Computed values

ruthenium zirconium nitride (RuZrN₂) (#187) by PW91 -> V/N 11.3 Å3/atom
Al₂GaBN₄ (#6) by MACE-MPA-0+D3(BJ) (machine-learned potential) -> V/N 9.5 Å3/atom